We ran HSE06 hybrid DFT on Cl_O in amorphous In-Ga-Zn-O (In:Ga:Zn = 1:1:4) (O site originally coordinated by two Ga at 1.85 and 1.85 Å and one Zn at 1.92 Å) (remark: a learned potential made the glass; not checked against measurements; one site in one model) and found that its Fermi level, counted upwards from the conduction band minimum, at which the ion takes two electrons and parts into a neutral O vacancy and a distant ion (charge +1) is 0.14 eV. We ran r2SCAN+rVV10 on the band of the Si-H stretch of SiH3 bonded to Si (the higher in wavenumber of 2 such; one mode per cell) at the reacting site after the step SiH4(g) → SiH3* + H* (at an atom of a step's edge and the lower terrace's nearest (bare Si and bare C); with very narrow terraces) on otherwise H-covered 4H-SiC(000-1) with bilayer steps (A<sub>cell</sub> = 2.6 nm²) (remark: not checked against measurements; the product may have lower forms) and found that its infrared intensity (per cell, field normal to the surface) is 0.1 km/mol. When CdS [#186] (hexagonal wurtzite, shear plane (0001), shear direction [2-1-10], cell otherwise free to deform) is calculated with DFT (PBEsol) (remark: the same calculation in r2SCAN missed its lab check), the ideal shear strength (first peak of the true stress) is 2.76 GPa. When Sn at the Σ11 (113)[1-10] symmetric tilt grain boundary in fcc Rh (substituting for Rh, 1.19 solute atoms per nm²) is calculated with PBEsol + Landauer transport (remark: the same calculation in r2SCAN missed its lab check on pure metals' clean boundaries; may not be converged), the specific resistance added to the clean boundary's is 0.071 fΩ m², the specific resistance is 0.272 fΩ m², the mean electron reflection probability is 39.0 % and the Landauer conductance per area is 1.433 ×10¹⁵ S/m². When an Ir dopant on an Al site (IrAl) in w-AlN (charge +1, spin 1/2, about C1 symmetry, nucleus: Al with 4 N at 1.88 to 1.89 Å, 3.23 Å from the atom with the most spin) is calculated with HSE06 hybrid DFT (remark: the isotropic part lacks core polarization), the isotropic ²⁷Al hyperfine coupling a is 22.0 MHz and the axial ²⁷Al hyperfine coupling b (A∥ = a + 2b) is 2.08 MHz. We ran transition-state theory on r2SCAN+rVV10 with RPBE's prefactor on a single Zn adatom at a close-packed step of fcc Co(100) (remark: this method missed its lab check on barriers; the prefactor is assumed, and may be tenfold off) and found that its rate per path of descending the step by exchange (25 °C) is 0.38 s⁻¹, its rate per path of descending the step by exchange (100 °C) is 150 s⁻¹, its rate per path of descending the step by exchange (250 °C) is 140000 s⁻¹ and its rate per path of descending the step by exchange (400 °C) is 6.1e+06 s⁻¹. We ran PBEsol on HSE06 geometries on a Si dopant on a Zr site paired with a N dopant on an O site (SiZr–NO) in baddeleyite (ZrO<sub>2</sub>) (charge 0, spin 1/2, on the O site with 4 Zr at a mean 2.21 Å, about C1 symmetry, nucleus: Zr with 6 O at 2.03 to 2.26 Å and 1 N at 2.46 Å, 2.46 Å from the atom with the most spin) (remark: this charge is never the stable one; the isotropic part lacks core polarization) and found that its axial ⁹¹Zr hyperfine coupling b (A∥ = a + 2b) is -3.04 MHz. We ran r2SCAN ΔSCF on r2SCAN+rVV10 geometries on an S atom (in SH; bonded to H, and to Si of the surface) of reacted H2S (split into SH (on Si) and H (on Si)) on clean Si(111)-(2×2) adatom–rest-atom surface (θ = 0.65 nm⁻²) (remark: its lab check passed, but had no case like this; the real surface's full reconstruction is left out; other products may be lower) and found that its core-level S 2p3/2 binding energy (from the vacuum level of the adsorbate-free surface, calibrated to one measured line) is 167.23 eV. We ran r2SCAN ΔSCF on HSE06 geometries on an O atom (bonded to 3 Al at 1.75 to 1.82 Å; 2.6 Å from the defect's centre; 3.3 Å into the amorphous Al2O3 from the interface at the N face (000-1) of GaN) at interstitial H (charge -1; 3.2 Å into the amorphous Al2O3 from the interface at the N face (000-1) of GaN) in a stack of Al<sub>2</sub>O<sub>3</sub> on (0001)-oriented GaN (remark: atoms' shifts narrowly missed their lab check; one small model of the interface; the glass has partly ordered; includes a wider rearrangement of the stack) and found that its core-level O 1s binding-energy shift (relative to the mean line inside the amorphous Al2O3 without the defect) is -0.99 eV. When *CH<sub>3</sub>NH → *CH<sub>3</sub>N + *H over Pt(111) is calculated with optB88-vdW//rev-vdW-DF2 (remark: not checked against measurements), the reaction energy (each species adsorbed separately) is -0.22 eV. When N<sub>2</sub>H<sub>4</sub>(ads) → NH<sub>2</sub>NH(ads) + H(ads) on Ru(0001) at a CH<sub>3</sub> precoverage of 5.9 nm⁻² (lateral cell area: 1.02 nm²) is calculated with rev-vdW-DF2 (remark: not checked against measurements), the reaction energy (each species adsorbed separately) is -0.58 eV. When the band of the bend of CH bonded to two O (mixed with the antisymmetric O-C stretch of CH bonded to two O; the higher in wavenumber of 2 such; one mode per cell) at the reacting site after the step O-Ru(C5H5)* + HCOOH → O-Ru(O2CH)* + CpH (earlier: RuCp2 binds at O-H and loses Cp as CpH) on α-cristobalite SiO2(101) with 4.9 single silanols per nm² (1.6 nm² cell) is calculated with DFT (PBEsol) (remark: not checked against measurements; the product may have lower forms), the infrared intensity (per cell, field normal to the surface) is 1.3 km/mol. We ran transition-state theory with Eckart tunneling on CCSD(T)//ωB97X-D3(BJ) on the gas-phase protolysis ZrF4 + CH3CH(CH3)OH → Zr(CH3CH(CH3)O)F3 + HF (remark: the same calculation in ωB97M-V missed its lab check on rates; overstated, as the saddle lies below the reactants; its basis overbinds saddles with such heavy atoms, so the barrier is probably too low) and found that its log10 of the rate constant in cm³ molecule⁻¹ s⁻¹ (100 °C, high-pressure limit) is -13.2, its log10 of the rate constant in cm³ molecule⁻¹ s⁻¹ (200 °C, high-pressure limit) is -13.6, its log10 of the rate constant in cm³ molecule⁻¹ s⁻¹ (300 °C, high-pressure limit) is -13.8 and its log10 of the rate constant in cm³ molecule⁻¹ s⁻¹ (400 °C, high-pressure limit) is -14.0. We ran r2SCAN meta-GGA on an O atom (of a hydroxyl; neighbours Ga at 1.91 Å (which has 5 O), Ga at 1.95 Å (5 O); H at 0.980 Å; 0.98 Å from the defect) at interstitial H (charge -1; as a hydroxyl; nearest metals Ga at 2.4 Å, Ga at 2.6 Å, Zn at 2.7 Å, Ga at 2.8 Å and In at 3.0 Å) in amorphous In-Ga-Zn oxide (In:Ga:Zn = 1:4:1) (remark: such values missed their lab check; a learned potential made the glass; it may ionize in a larger cell; metals trap two of the electrons, and in HSE06 such forms are almost never as stable as charge +1) and found that its quadrupole coupling C_Q of ¹⁷O is 7.40 MHz and its field-gradient asymmetry η is 0.58. We ran HISS on interstitial O near the interface of SiO2 on Si(001) (model 3) (0.1 Å into the Si from interface 1, bonded to 2 Si at charge 0, bonded to 2 Si at charge -2) (remark: one site in one model; shallow levels aren't counted) and found that its stable charge across the gap of Si is 0.00 e. We ran HSE06 + one-dimensional multiphonon theory on Mo on Ga's site in zinc-blende GaAs [F-43m] (net spin 1 μB at charge 0 and 0 μB at charge -1) (remark: the spin is unsure; other routes probably dominate; depends on where the coupling is taken; such values missed their lab check badly, and real capture can be far faster) and found that its direct multiphonon capture cross-section at 300 K (electron capture at charge 0) is 1.9e-20 cm², its direct multiphonon capture cross-section at 150 K (electron capture at charge 0) is 2.7e-20 cm², its direct multiphonon capture cross-section at 450 K (electron capture at charge 0) is 1.5e-20 cm², its direct multiphonon capture coefficient at 300 K (electron capture at charge 0) is 9.2e-13 cm³/s and its activation energy of the capture cross-section near 300 K (electron capture at charge 0) is -0.01 eV.